DFT results

Q: What does transition-state theory with Eckart tunneling on ωB97M-V//ωB97X-D3(BJ) give for the gas-phase silylation Mo(CH2CHCH2)Cp(CO)2 + SiH2Cl2 → Mo(SiHCl2)Cp(CO)2 + CH3CHCH2 (remark: not checked against measurements; part of the path wasn't followed, so the barrier may be higher)?
A: The decadic logarithm of the reaction rate constant in cm³ per molecule per second at 100 °C in the high-pressure limit is -28.1, the decadic logarithm of the reaction rate constant in cm³ per molecule per second at 200 °C in the high-pressure limit is -25.3, the decadic logarithm of the reaction rate constant in cm³ per molecule per second at 300 °C in the high-pressure limit is -23.4 and the decadic logarithm of the reaction rate constant in cm³ per molecule per second at 400 °C in the high-pressure limit is -22.1.

Task: estimate the rev-vdW-DF2//r2SCAN+rVV10 result for the removal of one surface atom as SiF4(g) on reconstructed α-cristobalite SiO2(101) bearing NH2, after adsorption of 4.9 HF/nm² (1.63 nm² slab cell) (remark: not checked against measurements; an upper bound; the surface is metastable, as it has a lower form).
Answer: removal energy of the most easily removed site found, with surface species providing any ligands 4.59 eV